crystal; case; functional; remark; C_Q (e²qQ/h) of ¹⁷O [MHz]
InGaZnO4 (amorphous, low density, 4.75 g/cm³); O atom (bonded to 2 In, 1 Ga and 1 Zn at 1.89 to 2.19 Å), no defects, quench #3; r2SCAN with semicore states; "such values missed their lab check; a learned potential made the glass"; -2.97